DFT results

BaLaV2O6 (space group P4/mmm)
functional: r²SCAN
volume: 12.0 Å³/atom

GeMo2N4 (space group R3m)
functional: r²SCAN
volume: 11.0 Å³/atom

IrO(NO3)2 (space group Cmcm)
functional: r2SCAN+rVV10
volume: 11.7 Å³/atom

K3Mn5Al2TiO16 (space group P1)
functional: r2SCAN+rVV10
volume: 13.3 Å³/atom

NaCoTaO4 (space group Pc)
functional: r2SCAN+U
volume: 11.9 Å³/atom

Nb3V2Ge (space group P4_2/mmc)
functional: r²SCAN
volume: 16.1 Å³/atom

Co7Pd (space group Fm-3m)
functional: r²SCAN
volume: 11.5 Å³/atom

Nb8Fe7CoSb8 (space group F-43m)
functional: r²SCAN
volume: 17.3 Å³/atom

LaAl3Te6 (space group C2/c)
functional: r2SCAN+rVV10
volume: 33.1 Å³/atom

La4Cu3WO12 (space group P6_3/mmc)
functional: r2SCAN+U
volume: 15.0 Å³/atom

CuMgO2 (space group I4_1/amd)
functional: r²SCAN
volume: 9.7 Å³/atom

Ti2Pt3Ag (space group Pmmm)
functional: r²SCAN
volume: 15.7 Å³/atom

Ba2GaO3 (space group P1)
functional: r²SCAN
volume: 20.0 Å³/atom

VWSn2 (space group P-3m1)
functional: r²SCAN
volume: 24.0 Å³/atom

MgZnSe2 (space group Pna21)
functional: HSE06
volume: 24.8 Å³/atom

TiPtCu2 (space group Cm)
functional: r²SCAN
volume: 13.7 Å³/atom